Formula, Symmetry, System, Functional, Result
ordered MgTe0.25Se0.75, P-3m1, H_i, the study of a defect in HSE06 (with r²SCAN+rVV10's lattice and size correction), "HSE06 donor charge transition level below the conduction band minimum 0.63 eV; HSE06 defect acceptor level above the VBM 1.09 eV; deepest defect level from the nearest band edge (HSE06) 0.63 eV; formation energy of interstitial H⁺ at the valence band maximum (HSE06, relative to H2 gas) 1.35 eV"
As2 Ga4 S3, Cmc2_1, Ge_As, "r²SCAN+rVV10, against HSE06's band edges", acceptor transition level of the dopant relative to the valence-band maximum 0.50 eV; ionisation energy of the defect's deepest level with respect to the closer band edge 0.50 eV
Ge2 Na3 P3 Sn1, Cm, -, r²SCAN, G-modulus 19 GPa; Young's modulus E 49 GPa
Na1 Sc30 Se45, C2/m, -, r²SCAN, B0 26 GPa